TiNb6Rh2 in C2/m was studied in r²SCAN, where its spectral extent of optical hyperbolicity equals 0.00 eV and its mean imaginary dielectric constant ε₂ due to interband transitions at wavelengths of 800 to 2500 nm equals 78.
BaAu2Bi2 in I4/mmm was studied in r2SCAN+rVV10, where its spectral extent of optical hyperbolicity equals 0.95 eV and its mean imaginary dielectric constant ε₂ due to interband transitions at wavelengths of 800 to 2500 nm equals 13.
Within r²SCAN, BaMgIn11 in C2/m is found to have a spectral extent of optical hyperbolicity of 0.00 eV and a mean imaginary dielectric constant ε₂ due to interband transitions at wavelengths of 800 to 2500 nm of 87.
LaAgAuAl2 in I-4m2 was studied in r²SCAN, where its spectral extent of optical hyperbolicity equals 0.00 eV and its mean imaginary dielectric constant ε₂ due to interband transitions at wavelengths of 800 to 2500 nm equals 27.
Within r²SCAN, Y2Pd2Sn in Immm is found to have a spectral extent of optical hyperbolicity of 0.09 eV and a mean imaginary dielectric constant ε₂ due to interband transitions at wavelengths of 800 to 2500 nm of 30.
Within r²SCAN, Y2Co3Al in P63/mmc is found to have a spectral extent of optical hyperbolicity of 0.00 eV and a mean imaginary dielectric constant ε₂ due to interband transitions at wavelengths of 800 to 2500 nm of 44.
Ir2Zn5Ga in Immm was studied in r²SCAN, where its spectral extent of optical hyperbolicity equals 0.00 eV and its mean imaginary dielectric constant ε₂ due to interband transitions at wavelengths of 800 to 2500 nm equals 28.
Within r²SCAN, YNi5 in P6/mmm is found to have a spectral extent of optical hyperbolicity of 0.00 eV and a mean imaginary dielectric constant ε₂ due to interband transitions at wavelengths of 800 to 2500 nm of 45.
Zr5Sb in C2/m was studied in r²SCAN, where its spectral extent of optical hyperbolicity equals 0.00 eV and its mean imaginary dielectric constant ε₂ due to interband transitions at wavelengths of 800 to 2500 nm equals 48.
SrCa2Zn in P4mm was studied in r²SCAN, where its spectral extent of optical hyperbolicity equals 0.00 eV and its mean imaginary dielectric constant ε₂ due to interband transitions at wavelengths of 800 to 2500 nm equals 26.
Within r²SCAN, Sr2Pt2Al in C2/c is found to have a spectral extent of optical hyperbolicity of 0.00 eV and a mean imaginary dielectric constant ε₂ due to interband transitions at wavelengths of 800 to 2500 nm of 37.
Within r2SCAN+rVV10, BaPdBi3 in Pmn2_1 is found to have a spectral extent of optical hyperbolicity of 0.00 eV and a mean imaginary dielectric constant ε₂ due to interband transitions at wavelengths of 800 to 2500 nm of 32.
Within r²SCAN, WMoRh4 in C2/m is found to have a spectral extent of optical hyperbolicity of 0.00 eV and a mean imaginary dielectric constant ε₂ due to interband transitions at wavelengths of 800 to 2500 nm of 53.
Within r²SCAN, Y2AgZn7 in P-4m2 is found to have a spectral extent of optical hyperbolicity of 0.00 eV and a mean imaginary dielectric constant ε₂ due to interband transitions at wavelengths of 800 to 2500 nm of 34.
Sc6Rh2Al in Immm was studied in r²SCAN, where its spectral extent of optical hyperbolicity equals 0.00 eV and its mean imaginary dielectric constant ε₂ due to interband transitions at wavelengths of 800 to 2500 nm equals 42.
Within r²SCAN, Mg3Zn4Al2 in C2/m is found to have a spectral extent of optical hyperbolicity of 0.00 eV and a mean imaginary dielectric constant ε₂ due to interband transitions at wavelengths of 800 to 2500 nm of 47.
CaY5N6 in C2/m was studied in r²SCAN, where its spectral extent of optical hyperbolicity equals 0.00 eV and its mean imaginary dielectric constant ε₂ due to interband transitions at wavelengths of 800 to 2500 nm equals 4.2.
K2Zn3ScF12 in R-3m was studied in r²SCAN, where its spectral extent of optical hyperbolicity equals 0.62 eV and its mean imaginary dielectric constant ε₂ due to interband transitions at wavelengths of 800 to 2500 nm equals 1.4.
Ti2PdN in R3m was studied in r²SCAN, where its spectral extent of optical hyperbolicity equals 0.00 eV and its mean imaginary dielectric constant ε₂ due to interband transitions at wavelengths of 800 to 2500 nm equals 44.
La2RhCu3 in Pmm2 was studied in r²SCAN, where its spectral extent of optical hyperbolicity equals 0.00 eV and its mean imaginary dielectric constant ε₂ due to interband transitions at wavelengths of 800 to 2500 nm equals 37.
Ca5Zn4Sn in P4/mmm was studied in r²SCAN, where its spectral extent of optical hyperbolicity equals 0.00 eV and its mean imaginary dielectric constant ε₂ due to interband transitions at wavelengths of 800 to 2500 nm equals 19.
Within r²SCAN, CoNiZnAl in P4mm is found to have a spectral extent of optical hyperbolicity of 0.00 eV and a mean imaginary dielectric constant ε₂ due to interband transitions at wavelengths of 800 to 2500 nm of 31.
Within r²SCAN, Sc4InSbN2 in P-6m2 is found to have a spectral extent of optical hyperbolicity of 0.00 eV and a mean imaginary dielectric constant ε₂ due to interband transitions at wavelengths of 800 to 2500 nm of 39.
Within r²SCAN, La3CoSn7 in Amm2 is found to have a spectral extent of optical hyperbolicity of 0.00 eV and a mean imaginary dielectric constant ε₂ due to interband transitions at wavelengths of 800 to 2500 nm of 39.